Relaxed structures from a DFT study of these cases:
- a Ga vacancy with added H near the interface of pseudomorphic Al0.25Ga0.75N on GaN(0001)
- a Ga vacancy near the interface of pseudomorphic Al0.25Ga0.75N on GaN(0001)

They can include metastable forms and reference structures, such as a clean host or a free molecule. Learned potentials proposed many of the starting structures, and made any amorphous part.

A periodic cell (Al20Ga139HN160, charge +1, net moment 3 μB), relaxed in r2SCAN:
320
Lattice="12.7344 0 0 0 11.0283 0 0 0 25.7721" pbc="T T T"
N -0.001 1.841 0.716
N 3.183 1.839 0.671
N 6.367 1.841 0.717
N 9.55 1.839 0.672
N 1.59 4.595 0.717
N 4.777 4.595 0.717
N 7.957 4.595 0.716
N 11.144 4.595 0.717
N 0 7.353 0.672
N 3.183 7.355 0.717
N 6.367 7.353 0.671
N 9.55 7.355 0.717
N 1.593 10.109 0.716
N 4.773 10.109 0.717
N 7.96 10.109 0.718
N 11.141 10.109 0.717
Ga 1.596 0.923 1.343
Ga 4.769 0.923 1.344
Ga 7.964 0.923 1.345
Ga 11.137 0.923 1.344
Ga 3.183 3.671 1.344
Ga 9.55 3.671 1.344
Ga 1.586 6.437 1.344
Ga 4.78 6.437 1.344
Ga 7.953 6.437 1.345
Ga 11.147 6.437 1.344
Ga 0 9.185 1.344
Ga 6.366 9.185 1.344
Ga -0.001 3.677 1.356
Ga 6.367 3.677 1.356
Ga 3.183 9.191 1.356
Ga 9.55 9.191 1.356
N 1.593 0.921 3.297
N 4.773 0.921 3.297
N 7.96 0.921 3.298
N 11.14 0.921 3.297
N 3.183 3.675 3.297
N 6.366 3.677 3.305
N 9.55 3.675 3.298
N 12.733 3.677 3.305
N 1.589 6.435 3.297
N 4.776 6.435 3.297
N 7.956 6.435 3.298
N 11.143 6.435 3.297
N -0.001 9.189 3.297
N 3.183 9.191 3.305
N 6.366 9.189 3.297
N 9.55 9.191 3.305
Ga -0.001 1.838 3.934
Ga 3.182 1.839 3.937
Ga 6.366 1.838 3.933
Ga 9.55 1.839 3.937
Ga 1.592 4.596 3.933
Ga 4.774 4.596 3.934
Ga 7.959 4.596 3.934
Ga 11.141 4.596 3.934
Ga -0.001 7.353 3.937
Ga 3.183 7.352 3.934
Ga 6.366 7.353 3.938
Ga 9.55 7.352 3.934
Ga 1.59 10.111 3.934
Ga 4.775 10.11 3.934
Ga 7.957 10.11 3.934
Ga 11.143 10.111 3.934
N -0.001 1.838 5.889
N 3.182 1.839 5.89
N 6.366 1.839 5.888
N 9.55 1.839 5.891
N 1.591 4.596 5.888
N 4.774 4.596 5.889
N 7.958 4.596 5.89
N 11.141 4.596 5.89
N 3.182 7.352 5.889
N 6.366 7.353 5.892
N 9.55 7.352 5.89
N 12.733 7.353 5.891
N 1.59 10.11 5.888
N 4.775 10.11 5.889
N 7.958 10.11 5.89
N 11.142 10.11 5.889
Ga 1.59 0.919 6.523
Ga 4.774 0.92 6.521
Ga 7.957 0.92 6.521
Ga 11.142 0.919 6.522
Ga -0.001 3.676 6.522
Ga 3.182 3.677 6.521
Ga 6.366 3.677 6.522
Ga 9.55 3.677 6.523
Ga 1.59 6.433 6.522
Ga 4.773 6.434 6.522
Ga 7.958 6.434 6.523
Ga 11.141 6.434 6.523
Ga -0.001 9.191 6.523
Ga 3.182 9.191 6.521
Ga 6.366 9.191 6.523
Ga 9.55 9.191 6.523
N 1.59 0.919 8.479
N 4.773 0.92 8.477
N 7.957 0.92 8.477
N 11.142 0.919 8.479
N -0.001 3.676 8.48
N 3.181 3.676 8.477
N 6.366 3.676 8.481
N 9.549 3.677 8.48
N 1.589 6.433 8.478
N 4.773 6.434 8.48
N 7.958 6.434 8.482
N 11.14 6.434 8.48
N 3.181 9.191 8.479
N 6.365 9.191 8.48
N 9.55 9.19 8.483
N 12.733 9.191 8.479
Ga -0.001 1.837 9.111
Ga 3.181 1.839 9.108
Ga 6.365 1.836 9.108
Ga 9.55 1.837 9.107
Ga 1.591 4.596 9.111
Ga 4.771 4.595 9.106
Ga 7.959 4.596 9.11
Ga 11.142 4.596 9.109
Ga -0.001 7.353 9.109
Ga 3.18 7.353 9.108
Ga 6.365 7.353 9.108
Ga 9.55 7.352 9.112
Ga 1.589 10.111 9.111
Ga 4.773 10.112 9.108
Ga 7.958 10.112 9.108
Ga 11.143 10.111 9.111
N -0.001 1.836 11.071
N 3.181 1.838 11.065
N 6.365 1.833 11.068
N 9.55 1.837 11.064
N 1.592 4.597 11.07
N 4.769 4.594 11.065
N 7.96 4.596 11.074
N 11.142 4.598 11.069
N 3.179 7.352 11.067
N 6.365 7.353 11.07
N 9.549 7.35 11.077
N 12.733 7.354 11.066
N 1.588 10.111 11.071
N 4.773 10.113 11.067
N 7.958 10.114 11.068
N 11.145 10.111 11.071
Ga 1.591 0.92 11.704
Ga 4.77 0.921 11.702
Ga 7.959 0.923 11.703
Ga 11.141 0.92 11.703
Ga 0 3.676 11.692
Ga 3.179 3.673 11.703
Ga 6.36 3.673 11.682
Ga 9.555 3.672 11.694
Ga 1.588 6.434 11.703
Ga 4.767 6.431 11.689
Ga 7.955 6.433 11.693
Ga 11.147 6.433 11.7
Ga 0 9.189 11.704
Ga 3.181 9.191 11.692
Ga 6.365 9.198 11.69
Ga 9.55 9.195 11.69
N -0.001 3.676 13.644
N 6.359 3.675 13.634
N 3.183 9.189 13.645
N 9.549 9.193 13.644
N 1.621 0.936 13.668
N 4.741 0.938 13.667
N 7.989 0.94 13.669
N 11.111 0.937 13.668
N 3.181 3.64 13.668
N 9.556 3.64 13.657
N 4.797 6.446 13.653
N 1.558 6.45 13.667
N 7.928 6.452 13.685
N 11.172 6.452 13.668
N -0.001 9.155 13.669
N 6.367 9.165 13.653
Ga 7.958 4.591 14.238
Al 6.355 7.358 14.208
Ga 0 1.838 14.279
Al 3.18 1.838 14.267
Ga 6.363 1.837 14.276
Al 9.552 1.839 14.264
Ga 1.59 4.595 14.278
Ga 4.771 4.594 14.274
Ga 11.145 4.595 14.275
Al 0.002 7.354 14.266
Ga 3.18 7.352 14.275
Ga 9.555 7.356 14.255
Ga 1.591 10.11 14.28
Ga 4.773 10.111 14.274
Ga 7.958 10.113 14.276
Ga 11.145 10.112 14.278
N 6.165 7.47 16.093
N 3.179 1.838 16.165
N 9.558 1.828 16.164
N 0.002 1.874 16.24
N 6.358 1.861 16.239
N 7.929 4.331 16.164
N 1.558 4.578 16.239
N 4.796 4.574 16.24
N 11.18 4.579 16.24
N -0.001 7.354 16.164
N 3.175 7.386 16.238
N 9.61 7.426 16.224
N 1.623 10.09 16.24
N 4.739 10.096 16.237
N 7.992 10.098 16.241
N 11.116 10.091 16.239
H 8.779 6.923 16.544
Ga 1.596 0.919 16.847
Ga 4.754 0.922 16.85
Ga 7.965 0.932 16.849
Ga 11.15 0.918 16.849
Al 0.007 3.672 16.843
Ga 3.168 3.664 16.849
Ga 1.58 6.432 16.848
Ga 0.004 9.184 16.848
Al 3.18 9.188 16.843
Al 6.311 3.646 16.866
Ga 9.599 3.649 16.866
Ga 4.746 6.407 16.87
Ga 11.178 6.423 16.858
Ga 6.374 9.232 16.87
Al 9.554 9.229 16.855
N -0.001 3.677 18.734
N 6.357 3.674 18.742
N 3.183 9.19 18.734
N 9.552 9.198 18.738
N 1.624 0.939 18.803
N 4.738 0.941 18.804
N 7.992 0.94 18.805
N 11.112 0.938 18.803
N 3.182 3.639 18.804
N 9.559 3.634 18.808
N 4.799 6.449 18.81
N 1.557 6.451 18.803
N 11.182 6.452 18.805
N 0.001 9.152 18.804
N 6.365 9.164 18.809
N 7.931 6.453 19.038
Ga 0.003 1.846 19.416
Al 3.179 1.84 19.415
Ga 6.363 1.835 19.421
Al 9.556 1.83 19.417
Ga 7.954 4.547 19.417
Ga 1.584 4.592 19.417
Ga 4.772 4.59 19.429
Ga 11.156 4.592 19.425
Al 0.008 7.356 19.416
Ga 3.17 7.363 19.419
Al 6.318 7.382 19.424
Ga 9.594 7.384 19.428
Ga 1.597 10.109 19.415
Ga 4.757 10.114 19.42
Ga 7.967 10.111 19.426
Ga 11.146 10.113 19.419
N 3.183 1.839 21.3
N 9.552 1.838 21.3
N 0.001 7.353 21.3
N 6.361 7.357 21.307
N 0 1.877 21.369
N 6.366 1.875 21.371
N 1.558 4.577 21.37
N 4.806 4.576 21.375
N 7.926 4.57 21.374
N 11.176 4.578 21.373
N 3.182 7.391 21.37
N 9.558 7.395 21.38
N 1.625 10.091 21.368
N 4.741 10.092 21.37
N 7.993 10.093 21.373
N 11.111 10.092 21.37
Ga 1.598 0.923 21.98
Ga 4.765 0.925 21.983
Ga 7.966 0.927 21.984
Ga 11.139 0.924 21.982
Al 0.002 3.676 21.982
Ga 3.179 3.667 21.983
Al 6.361 3.673 21.985
Ga 9.556 3.665 21.985
Ga 1.584 6.437 21.983
Ga 4.774 6.434 21.987
Ga 7.953 6.438 21.98
Ga 11.157 6.436 21.988
Ga 0.002 9.184 21.982
Al 3.182 9.192 21.982
Ga 6.367 9.193 21.987
Al 9.553 9.199 21.987
N 1.626 0.94 23.931
N 4.74 0.94 23.933
N 7.993 0.941 23.933
N 11.108 0.94 23.933
N 3.183 3.637 23.933
N 9.551 3.637 23.933
N 0 3.677 23.87
N 6.367 3.677 23.87
N 1.557 6.454 23.933
N 4.809 6.454 23.934
N 7.924 6.454 23.929
N 11.178 6.454 23.935
N 0 9.151 23.932
N 3.183 9.191 23.869
N 6.367 9.152 23.934
N 9.551 9.192 23.872
Ga 0 1.843 24.541
Al 3.182 1.839 24.549
Ga 6.367 1.843 24.542
Al 9.551 1.838 24.55
Ga 1.587 4.594 24.541
Ga 4.778 4.593 24.542
Ga 7.955 4.594 24.541
Ga 11.147 4.593 24.542
Al 0.001 7.354 24.55
Ga 3.182 7.359 24.542
Al 6.367 7.353 24.549
Ga 9.55 7.358 24.541
Ga 1.595 10.108 24.54
Ga 4.769 10.108 24.542
Ga 7.963 10.109 24.543
Ga 11.14 10.108 24.542

A periodic cell (Al20Ga139HN160, charge -2), relaxed in r2SCAN:
320
Lattice="12.7344 0 0 0 11.0283 0 0 0 25.7721" pbc="T T T"
N -0.001 1.84 0.714
N 3.181 1.838 0.669
N 6.365 1.838 0.715
N 9.55 1.836 0.67
N 1.588 4.594 0.714
N 4.774 4.593 0.716
N 7.956 4.594 0.705
N 11.144 4.594 0.714
N -0.001 7.353 0.668
N 3.181 7.355 0.714
N 6.366 7.351 0.66
N 9.549 7.354 0.704
N 1.592 10.108 0.713
N 4.771 10.108 0.714
N 7.959 10.108 0.713
N 11.14 10.108 0.713
Ga 1.595 0.922 1.333
Ga 4.769 0.921 1.333
Ga 7.962 0.92 1.332
Ga 11.136 0.921 1.333
Ga 3.182 3.67 1.334
Ga 6.367 3.677 1.34
Ga 9.547 3.671 1.327
Ga 12.732 3.676 1.345
Ga 1.585 6.436 1.333
Ga 4.78 6.437 1.328
Ga 7.953 6.436 1.324
Ga 11.144 6.437 1.327
Ga 3.182 9.19 1.345
Ga 6.366 9.182 1.327
Ga 9.549 9.187 1.339
Ga 12.733 9.184 1.332
N 1.592 0.92 3.292
N 4.771 0.92 3.292
N 7.96 0.92 3.292
N 11.14 0.92 3.292
N -0.001 3.676 3.3
N 3.182 3.674 3.293
N 6.366 3.676 3.296
N 9.549 3.674 3.289
N 1.588 6.434 3.292
N 4.776 6.435 3.289
N 7.956 6.434 3.286
N 11.143 6.435 3.288
N -0.001 9.188 3.291
N 3.182 9.191 3.299
N 6.365 9.188 3.288
N 9.55 9.19 3.296
Ga 3.182 1.838 3.933
Ga 6.366 1.838 3.927
Ga 9.55 1.839 3.93
Ga 12.733 1.837 3.93
Ga 1.591 4.596 3.929
Ga 4.774 4.596 3.926
Ga 7.959 4.596 3.925
Ga 11.14 4.596 3.926
Ga 3.183 7.351 3.927
Ga 6.367 7.352 3.928
Ga 9.549 7.351 3.925
Ga 12.732 7.352 3.931
Ga 1.589 10.11 3.929
Ga 4.775 10.11 3.927
Ga 7.957 10.109 3.925
Ga 11.142 10.11 3.927
N 0 1.838 5.884
N 3.182 1.838 5.886
N 6.366 1.838 5.881
N 9.55 1.839 5.883
N 1.591 4.596 5.883
N 4.774 4.595 5.881
N 7.959 4.596 5.88
N 11.142 4.596 5.881
N -0.001 7.353 5.883
N 3.182 7.353 5.882
N 6.366 7.353 5.881
N 9.55 7.352 5.879
N 1.59 10.11 5.883
N 4.774 10.11 5.881
N 7.958 10.11 5.88
N 11.143 10.11 5.882
Ga 1.59 0.919 6.527
Ga 4.775 0.919 6.525
Ga 7.958 0.92 6.523
Ga 11.142 0.919 6.525
Ga -0.001 3.677 6.525
Ga 3.182 3.677 6.525
Ga 6.367 3.677 6.523
Ga 9.549 3.677 6.524
Ga 1.591 6.434 6.525
Ga 4.774 6.434 6.523
Ga 7.959 6.433 6.522
Ga 11.141 6.434 6.523
Ga -0.001 9.191 6.525
Ga 3.182 9.191 6.524
Ga 6.366 9.191 6.522
Ga 9.55 9.191 6.522
N 1.591 0.919 8.477
N 4.775 0.92 8.474
N 7.958 0.922 8.471
N 11.142 0.92 8.474
N 0 3.676 8.477
N 3.182 3.676 8.474
N 6.367 3.677 8.474
N 9.55 3.677 8.472
N 1.591 6.433 8.473
N 4.774 6.434 8.471
N 7.959 6.434 8.469
N 11.142 6.434 8.471
N 0 9.192 8.474
N 3.182 9.192 8.475
N 6.366 9.192 8.47
N 9.551 9.192 8.472
Ga -0.001 1.837 9.124
Ga 3.183 1.839 9.122
Ga 6.367 1.838 9.122
Ga 9.55 1.84 9.12
Ga 1.592 4.597 9.123
Ga 4.774 4.596 9.119
Ga 7.959 4.598 9.122
Ga 11.14 4.597 9.121
Ga -0.001 7.353 9.12
Ga 3.183 7.352 9.121
Ga 6.367 7.353 9.116
Ga 9.55 7.352 9.119
Ga 1.59 10.109 9.126
Ga 4.776 10.111 9.121
Ga 7.958 10.112 9.117
Ga 11.143 10.111 9.122
N 0 1.836 11.072
N 3.183 1.839 11.067
N 6.367 1.836 11.069
N 9.551 1.84 11.064
N 1.594 4.598 11.07
N 4.772 4.594 11.062
N 7.961 4.599 11.066
N 11.14 4.596 11.065
N 0.001 7.354 11.061
N 3.182 7.352 11.065
N 6.367 7.355 11.054
N 9.552 7.352 11.06
N 1.59 10.11 11.074
N 4.775 10.113 11.066
N 7.957 10.116 11.058
N 11.147 10.113 11.067
Ga 1.593 0.919 11.724
Ga 4.775 0.918 11.726
Ga 7.96 0.919 11.723
Ga 11.139 0.919 11.724
Ga 3.184 3.676 11.723
Ga 6.367 3.679 11.709
Ga 9.55 3.678 11.721
Ga 12.733 3.679 11.711
Ga 1.59 6.438 11.725
Ga 4.778 6.435 11.717
Ga 7.958 6.443 11.727
Ga 11.141 6.436 11.724
Ga 3.187 9.189 11.716
Ga 6.369 9.191 11.717
Ga 9.548 9.191 11.71
Ga 12.731 9.188 11.726
N 0.001 3.676 13.649
N 6.368 3.679 13.646
N 4.8 6.443 13.649
N 6.372 9.167 13.649
N 9.547 9.2 13.631
N 1.623 0.936 13.676
N 4.744 0.938 13.674
N 7.99 0.944 13.672
N 11.111 0.941 13.674
N 3.182 3.639 13.672
N 9.548 3.645 13.67
N 11.179 6.446 13.655
N 1.563 6.454 13.671
N 7.927 6.46 13.66
N 3.188 9.189 13.653
N 12.731 9.155 13.676
Al 3.185 1.839 14.287
Ga 6.368 1.844 14.3
Al 9.549 1.845 14.287
Ga 12.733 1.84 14.301
Ga 1.591 4.6 14.299
Ga 4.778 4.604 14.3
Ga 7.957 4.625 14.284
Ga 11.141 4.606 14.299
Ga 3.197 7.348 14.315
Al 12.727 7.348 14.294
Al 6.364 7.358 14.319
Ga 1.593 10.103 14.303
Ga 4.789 10.1 14.316
Ga 7.96 10.104 14.301
Ga 11.128 10.102 14.311
Ga 9.544 7.357 14.361
N 6.234 7.415 16.113
N 3.18 1.847 16.177
N 9.549 1.85 16.176
N 7.924 4.516 16.229
N 4.798 4.576 16.25
N 11.18 4.577 16.248
N 0.027 7.347 16.177
N 9.683 7.461 16.207
N 7.992 10.101 16.247
N 0.006 1.885 16.252
N 6.367 1.881 16.251
N 1.561 4.579 16.25
N 3.162 7.384 16.258
N 1.623 10.095 16.253
N 4.739 10.117 16.259
N 11.121 10.127 16.256
H 7.936 5.495 16.559
Ga 4.825 6.464 16.849
Ga 11.113 6.465 16.844
Ga 6.388 9.116 16.843
Al 3.194 9.186 16.844
Al 9.549 9.153 16.839
Ga 12.722 9.175 16.844
Ga 1.598 0.923 16.852
Ga 4.769 0.922 16.855
Ga 7.965 0.914 16.854
Ga 11.136 0.933 16.856
Al 0 3.687 16.851
Ga 3.183 3.679 16.856
Al 6.344 3.678 16.865
Ga 9.567 3.679 16.867
Ga 1.587 6.444 16.858
N 0.001 3.676 18.746
N 3.182 9.19 18.744
N 9.553 9.196 18.744
N 1.624 0.939 18.814
N 4.74 0.94 18.817
N 7.991 0.937 18.816
N 11.111 0.941 18.817
N 3.181 3.638 18.817
N 9.555 3.629 18.817
N 6.361 3.667 18.75
N 4.799 6.449 18.821
N 11.185 6.448 18.814
N 1.558 6.45 18.821
N 0 9.151 18.811
N 6.366 9.152 18.817
N 7.921 6.429 18.988
Al 3.184 1.839 19.41
Ga 6.368 1.844 19.412
Al 9.549 1.838 19.412
Ga 12.732 1.846 19.41
Ga 1.585 4.595 19.411
Ga 4.786 4.601 19.41
Ga 7.954 4.623 19.405
Ga 11.141 4.602 19.407
Al 6.399 7.328 19.388
Ga 9.508 7.328 19.354
Al 12.727 7.348 19.407
Ga 3.189 7.354 19.407
Ga 1.596 10.101 19.404
Ga 4.78 10.098 19.401
Ga 7.964 10.091 19.401
Ga 11.128 10.098 19.403
N 3.18 1.839 21.306
N 9.552 1.832 21.308
N 0.002 7.352 21.305
N 6.337 7.367 21.321
N 0 1.877 21.377
N 6.362 1.869 21.38
N 7.925 4.542 21.403
N 1.557 4.575 21.378
N 4.806 4.573 21.381
N 11.175 4.573 21.378
N 3.175 7.391 21.378
N 9.57 7.401 21.383
N 1.623 10.091 21.373
N 4.735 10.094 21.374
N 7.99 10.09 21.377
N 11.113 10.093 21.375
Ga 7.952 6.437 21.895
Ga 1.596 0.922 21.967
Ga 4.766 0.919 21.967
Ga 7.964 0.917 21.966
Ga 11.136 0.92 21.967
Ga 3.183 3.671 21.969
Al 6.367 3.67 21.977
Ga 9.547 3.665 21.972
Al 12.73 3.678 21.971
Ga 1.582 6.438 21.967
Ga 4.779 6.441 21.968
Ga 11.14 6.442 21.961
Al 3.182 9.189 21.967
Ga 6.362 9.181 21.965
Al 9.552 9.184 21.964
Ga 12.731 9.181 21.964
N 1.625 0.938 23.933
N 4.736 0.938 23.934
N 7.992 0.94 23.934
N 11.108 0.939 23.934
N 3.179 3.634 23.935
N 9.554 3.632 23.941
N -0.001 3.675 23.871
N 6.359 3.671 23.878
N 1.554 6.452 23.935
N 4.803 6.45 23.939
N 7.921 6.453 23.909
N 11.18 6.45 23.935
N -0.001 9.149 23.933
N 3.181 9.19 23.869
N 6.364 9.155 23.937
N 9.55 9.195 23.87
Al 3.182 1.837 24.537
Ga 6.365 1.84 24.527
Al 9.55 1.838 24.537
Ga 12.732 1.841 24.526
Ga 1.586 4.593 24.526
Ga 4.775 4.593 24.527
Ga 7.954 4.6 24.508
Ga 11.145 4.594 24.525
Al 6.37 7.349 24.52
Ga 3.182 7.355 24.526
Ga 9.542 7.352 24.506
Al 12.731 7.351 24.535
Ga 1.593 10.106 24.525
Ga 4.771 10.106 24.526
Ga 7.961 10.107 24.523
Ga 11.136 10.106 24.524

A periodic cell (Al20Ga139HN160, charge -2), relaxed in r2SCAN:
320
Lattice="12.7344 0 0 0 11.0283 0 0 0 25.7721" pbc="T T T"
N -0.001 1.84 0.71
N 3.183 1.838 0.665
N 6.366 1.841 0.708
N 9.55 1.839 0.663
N 1.589 4.595 0.711
N 4.776 4.595 0.708
N 7.956 4.595 0.706
N 11.143 4.595 0.707
N -0.001 7.353 0.663
N 3.183 7.355 0.709
N 6.367 7.353 0.661
N 9.55 7.355 0.706
N 1.593 10.109 0.711
N 4.773 10.109 0.708
N 7.96 10.109 0.706
N 11.14 10.109 0.708
Ga 1.596 0.922 1.333
Ga 4.77 0.922 1.331
Ga 7.963 0.922 1.329
Ga 11.136 0.922 1.331
Ga 3.183 3.671 1.332
Ga 6.367 3.677 1.342
Ga 9.549 3.671 1.33
Ga 12.733 3.677 1.343
Ga 1.586 6.437 1.331
Ga 4.78 6.437 1.33
Ga 7.953 6.437 1.329
Ga 11.146 6.437 1.33
Ga 3.183 9.191 1.343
Ga 6.367 9.185 1.33
Ga 9.549 9.191 1.342
Ga 12.733 9.185 1.331
N 1.592 0.921 3.29
N 4.772 0.921 3.288
N 7.96 0.921 3.287
N 11.139 0.921 3.288
N 3.182 3.675 3.289
N 6.366 3.677 3.295
N 9.55 3.675 3.287
N 12.733 3.677 3.296
N 1.589 6.435 3.289
N 4.776 6.435 3.288
N 7.956 6.435 3.287
N 11.143 6.435 3.288
N 3.182 9.191 3.296
N 6.366 9.189 3.287
N 9.55 9.191 3.295
N 12.733 9.189 3.289
Ga 3.183 1.839 3.934
Ga 6.366 1.838 3.929
Ga 9.55 1.839 3.932
Ga 12.733 1.838 3.93
Ga 1.591 4.596 3.93
Ga 4.774 4.596 3.929
Ga 7.959 4.596 3.928
Ga 11.14 4.596 3.929
Ga 3.183 7.352 3.93
Ga 6.366 7.353 3.932
Ga 9.55 7.352 3.928
Ga 12.733 7.353 3.933
Ga 1.59 10.11 3.93
Ga 4.775 10.11 3.929
Ga 7.957 10.11 3.929
Ga 11.142 10.11 3.93
N -0.001 1.838 5.883
N 3.182 1.838 5.884
N 6.366 1.838 5.88
N 9.55 1.839 5.882
N 1.591 4.596 5.882
N 4.774 4.596 5.881
N 7.958 4.596 5.879
N 11.141 4.596 5.881
N -0.001 7.353 5.883
N 3.182 7.353 5.881
N 6.366 7.353 5.881
N 9.55 7.353 5.88
N 1.59 10.11 5.883
N 4.774 10.11 5.881
N 7.958 10.11 5.88
N 11.142 10.11 5.882
Ga 1.59 0.919 6.529
Ga 4.775 0.919 6.528
Ga 7.957 0.92 6.527
Ga 11.141 0.919 6.529
Ga 3.182 3.677 6.528
Ga 6.367 3.677 6.527
Ga 9.549 3.677 6.528
Ga 12.733 3.677 6.528
Ga 1.591 6.434 6.528
Ga 4.774 6.434 6.527
Ga 7.958 6.434 6.526
Ga 11.14 6.434 6.528
Ga 3.183 9.191 6.528
Ga 6.366 9.191 6.528
Ga 9.549 9.191 6.528
Ga 12.733 9.191 6.529
N 1.59 0.919 8.477
N 4.775 0.92 8.475
N 7.957 0.921 8.473
N 11.141 0.92 8.475
N 3.182 3.676 8.474
N 6.367 3.677 8.474
N 9.549 3.677 8.473
N 12.733 3.676 8.477
N 1.59 6.434 8.475
N 4.774 6.434 8.473
N 7.958 6.434 8.47
N 11.141 6.434 8.473
N 3.182 9.191 8.477
N 6.366 9.191 8.473
N 9.549 9.191 8.475
N 12.733 9.191 8.476
Ga 3.183 1.838 9.125
Ga 6.367 1.839 9.128
Ga 9.548 1.84 9.126
Ga 12.732 1.837 9.127
Ga 1.591 4.596 9.127
Ga 4.774 4.596 9.125
Ga 7.959 4.599 9.129
Ga 11.139 4.597 9.127
Ga 3.183 7.351 9.127
Ga 6.368 7.352 9.126
Ga 9.548 7.351 9.129
Ga 12.731 7.352 9.126
Ga 1.589 10.109 9.129
Ga 4.776 10.11 9.127
Ga 7.957 10.112 9.126
Ga 11.141 10.11 9.128
N 3.183 1.838 11.068
N 6.366 1.837 11.07
N 9.549 1.84 11.066
N 12.733 1.836 11.073
N 1.593 4.597 11.072
N 4.772 4.596 11.065
N 7.96 4.599 11.066
N 11.139 4.598 11.067
N 3.183 7.35 11.069
N 6.368 7.353 11.061
N 9.548 7.35 11.067
N 12.732 7.353 11.066
N 1.588 10.109 11.075
N 4.776 10.111 11.07
N 7.957 10.114 11.066
N 11.144 10.111 11.071
Ga 1.592 0.92 11.725
Ga 4.776 0.92 11.729
Ga 7.959 0.922 11.731
Ga 11.136 0.92 11.728
Ga 3.185 3.677 11.725
Ga 6.37 3.681 11.721
Ga 9.545 3.68 11.736
Ga 12.729 3.679 11.714
Ga 1.589 6.436 11.728
Ga 4.781 6.434 11.727
Ga 7.957 6.434 11.75
Ga 11.136 6.436 11.736
Ga 3.186 9.188 11.718
Ga 6.37 9.187 11.729
Ga 9.546 9.186 11.723
Ga 12.729 9.187 11.729
N 6.362 3.681 13.644
N 9.545 9.194 13.645
N 1.621 0.933 13.676
N 4.742 0.936 13.675
N 7.988 0.947 13.678
N 11.11 0.938 13.674
N 3.179 3.638 13.674
N 9.553 3.645 13.669
N 0.001 3.675 13.651
N 4.803 6.445 13.662
N 11.171 6.448 13.669
N 1.56 6.452 13.674
N 7.925 6.454 13.676
N 3.185 9.187 13.655
N 6.371 9.163 13.663
N 12.73 9.152 13.679
Al 3.184 1.837 14.286
Ga 12.73 1.839 14.299
Ga 6.367 1.855 14.31
Al 9.549 1.852 14.295
Ga 1.59 4.596 14.298
Ga 4.783 4.598 14.302
Ga 11.133 4.601 14.303
Ga 3.196 7.345 14.314
Al 12.723 7.345 14.295
Al 6.376 7.35 14.344
Ga 1.592 10.101 14.302
Ga 4.786 10.102 14.314
Ga 7.96 10.109 14.305
Ga 11.127 10.102 14.311
Ga 7.954 4.621 14.386
Ga 9.526 7.345 14.387
N 6.241 7.429 16.145
N 3.171 1.844 16.176
N 9.574 1.819 16.181
N 7.921 4.427 16.24
N 0.025 7.342 16.18
N 9.677 7.472 16.24
N 0.01 1.882 16.252
N 6.338 1.85 16.26
N 1.56 4.574 16.252
N 4.796 4.57 16.252
N 11.183 4.573 16.253
N 3.16 7.378 16.26
N 1.621 10.09 16.255
N 4.724 10.113 16.259
N 7.992 10.106 16.254
N 11.132 10.123 16.26
Ga 1.596 0.92 16.847
Ga 4.757 0.917 16.85
Ga 7.965 0.933 16.837
Ga 3.187 3.675 16.847
Al 6.388 3.682 16.834
Ga 9.519 3.693 16.83
Al 12.73 3.683 16.845
Ga 1.586 6.435 16.85
Ga 4.827 6.452 16.832
Ga 11.109 6.452 16.831
Ga 6.376 9.145 16.83
Al 3.188 9.179 16.84
Al 9.556 9.173 16.833
Ga 12.723 9.168 16.839
Ga 11.143 0.93 16.85
H 7.952 6.439 17.82
N 0.002 3.675 18.746
N 6.354 3.668 18.748
N 3.181 9.188 18.744
N 9.553 9.208 18.748
N 1.623 0.937 18.814
N 4.733 0.939 18.82
N 7.991 0.946 18.812
N 11.116 0.943 18.82
N 3.178 3.636 18.815
N 9.56 3.634 18.817
N 1.558 6.447 18.82
N 4.798 6.448 18.818
N 11.185 6.448 18.817
N 0 9.149 18.813
N 6.364 9.165 18.817
N 7.927 6.453 18.855
Ga 0 1.847 19.407
Al 3.181 1.839 19.408
Ga 6.363 1.843 19.399
Al 9.552 1.841 19.399
Ga 1.585 4.591 19.406
Ga 4.78 4.594 19.399
Ga 7.953 4.573 19.37
Ga 11.144 4.595 19.397
Al -0.001 7.348 19.401
Ga 3.183 7.353 19.399
Al 6.348 7.365 19.381
Ga 9.568 7.37 19.37
Ga 1.596 10.102 19.4
Ga 4.769 10.107 19.398
Ga 7.962 10.111 19.394
Ga 11.138 10.11 19.4
N 3.181 1.839 21.306
N 9.55 1.837 21.302
N 0.001 7.354 21.303
N 6.368 7.352 21.289
N 0.001 1.878 21.376
N 6.365 1.875 21.373
N 1.558 4.576 21.376
N 4.805 4.575 21.374
N 7.924 4.577 21.358
N 11.176 4.576 21.373
N 3.182 7.391 21.373
N 9.55 7.392 21.357
N 1.624 10.091 21.372
N 4.739 10.091 21.373
N 7.991 10.093 21.371
N 11.111 10.092 21.374
Ga 1.597 0.922 21.965
Ga 4.769 0.922 21.962
Ga 7.964 0.922 21.96
Ga 11.135 0.923 21.962
Ga 3.183 3.67 21.965
Al 6.368 3.678 21.958
Ga 9.547 3.672 21.954
Al 12.732 3.678 21.968
Ga 1.585 6.438 21.963
Ga 4.783 6.438 21.956
Ga 7.954 6.436 21.95
Ga 11.144 6.439 21.954
Ga -0.001 9.184 21.962
Al 3.183 9.19 21.965
Ga 6.367 9.182 21.954
Al 9.549 9.189 21.957
N 1.626 0.939 23.931
N 4.739 0.94 23.93
N 7.993 0.94 23.929
N 11.107 0.94 23.93
N 3.182 3.636 23.932
N 9.549 3.637 23.925
N -0.001 3.676 23.868
N 6.367 3.677 23.862
N 1.556 6.453 23.93
N 4.81 6.454 23.926
N 7.923 6.454 23.922
N 11.176 6.455 23.925
N 6.366 9.15 23.924
N -0.001 9.15 23.93
N 3.182 9.191 23.866
N 9.55 9.19 23.861
Al 3.183 1.838 24.534
Ga 6.367 1.843 24.52
Al 9.549 1.84 24.531
Ga 12.733 1.842 24.524
Ga 1.587 4.594 24.524
Ga 4.779 4.594 24.52
Ga 7.955 4.595 24.518
Ga 11.143 4.595 24.52
Ga 3.184 7.356 24.521
Al 6.367 7.353 24.529
Ga 9.549 7.356 24.518
Al 12.732 7.352 24.532
Ga 1.594 10.107 24.524
Ga 4.772 10.107 24.521
Ga 7.962 10.107 24.518
Ga 11.137 10.107 24.521
